Simulation summary

Ti7In4 (space group R-3m) (+1% uniaxial strain along [0001], other dimensions held) was studied in DFT-PBEsol, where its mean density of states in a window of roughly ±0.4 eV centred on E_F equals 1.340 states/eV per atom, its spin polarisation in the vicinity of the Fermi level equals -3.32 %, its strain energy per atom equals 0.810 meV per atom and its uniaxial stress σ (positive in tension) equals 2.073 GPa. Within DFT-PBEsol, BaTiRuO6 (space group P-31m) is found to have a mean density of states in a window of roughly ±0.4 eV centred on E_F of 0.770 states/eV per atom. hexagonal V5Ge3 (space group P63/mcm, no. 193) (+3% equibiaxial strain in (0001), other strain components zero) was studied in DFT (r2SCAN) (remark: doubtful), where its mean density of states in a window of roughly ±0.4 eV centred on E_F equals 0.712 states/eV per atom, its spin polarisation in the vicinity of the Fermi level equals 22.32 %, its highest spin moment of any atom equals 1.375 Bohr magnetons, its strain energy per atom equals 29.07 meV per atom and its mean in-plane stress (negative in compression) equals 10.47 GPa. Within rev-vdW-DF2, a nanosheet of H2CoO2 (collinear up-up-down state) is found to have a mean density of states in a window of roughly ±0.4 eV centred on E_F of 0.687 states/eV per atom, a spin polarisation in the vicinity of the Fermi level of -25.84 %, a highest spin moment of any atom of 2.512 Bohr magnetons and an energy relative to the state initialized with parallel spins of 39.22 meV per Co atom. trigonal HfVSn2S8 (space group P3m1, no. 156) was studied in mBEEF, where its mean density of states in a window of roughly ±0.4 eV centred on E_F equals 0.183 states/eV per atom, its spin polarisation in the vicinity of the Fermi level equals 87.74 % and its highest spin moment of any atom equals 1.440 Bohr magnetons. Within DFT (r2SCAN), Mg2HfZrRh2Ga2 (space group P-4m2) (P-4m2 order with 100% unlike pairs) is found to have a mean density of states in a window of roughly ±0.4 eV centred on E_F of 0.423 states/eV per atom. rhombohedral Co2Al5 (space group R-3m, no. 166) (AFM stacking of FM (11-20) layers) was studied in mTASK, where its mean density of states in a window of roughly ±0.4 eV centred on E_F equals 0.401 states/eV per atom and its highest spin moment of any atom equals 1.197 Bohr magnetons. Within optB86b-vdW, tetragonal Hf8Ru3Zn (space group P4/mmm, no. 123) is found to have a mean density of states in a window of roughly ±0.4 eV centred on E_F of 0.829 states/eV per atom. Within r2SCAN+rVV10, W2Sn2S5Se3 (space group P3m1) is found to have a mean density of states in a window of roughly ±0.4 eV centred on E_F of 0.268 states/eV per atom. Hf4WSe6Te4 (space group P3m1) was studied in hybrid DFT (HSE06), where its mean density of states in a window of roughly ±0.4 eV centred on E_F equals 0.179 states/eV per atom. monoclinic In5GaN5As (space group Cm, no. 8) (under biaxial strain of +2% in the (001) plane) was studied in DFT (LDA), where its mean density of states in a window of roughly ±0.4 eV centred on E_F equals 0.067 states/eV per atom. monoclinic Y4In2O (space group P21/m, no. 11) (under biaxial strain of +1% in the (001) plane) was studied in DFT-PBEsol, where its mean density of states in a window of roughly ±0.4 eV centred on E_F equals 0.698 states/eV per atom, its strain energy per atom equals 1.194 meV per atom and its mean in-plane stress (negative in compression) equals 0.765 GPa.